Calculated properties

With PBEsol ΔSCF on r²SCAN+rVV10 geometries, we obtain for a Se atom (in HSe; bonded to H, and to Si and Co of the surface) of reacted H2Se (split into HSe (on Co and Si) and H (on Co)) on (111)-oriented CoSi2 with a bare surface ending in the atomic planes Si, Co, Si (adsorption density 0.91 nm⁻²) (remark: not checked against measurements; other products may be lower) a core-level Se 3d5/2 binding-energy shift (relative to Se bonded to 2 H in gaseous H2Se, after adding the adsorbate-free surface's work function) of -2.26 eV.
With rev-vdW-DF2, we obtain for the reaction Rh(acac)3* → Rh(CH3C(O)CHC(CH2)O)(acac)2* + H* on Rh(111) (acac: acetylacetonate) a C-H distance in the transition state (breaking bond) of 1.39 Å, a magnitude of the transition state's imaginary frequency (rigid slab) of 681 cm-1, a net Bader charge on the adsorbate in the transition state of -0.64 e and a zero-point correction to the forward barrier of -0.14 eV.
With HSE06 hybrid DFT, we obtain for an O vacancy with Mg in place of Hf beside it near the interface of amorphous HfO2 on amorphous In2O3 (0.0 Å into the amorphous HfO2 from interface 1) (remark: one site in one model) a net spin moment (charge state +1) of 1 μB and a largest Hirshfeld spin of one atom, on O (charge state +1) of 0.64 μB.
With r²SCAN-D4//ωB97X-D3(BJ), we obtain for the gas-phase dissociative ionization e⁻ + InCl2(OtBu) → InCl(OtBu) + Cl⁺ + 2 e⁻ (remark: not checked against measurements) a thermochemical threshold energy at 0 K of 16.66 eV.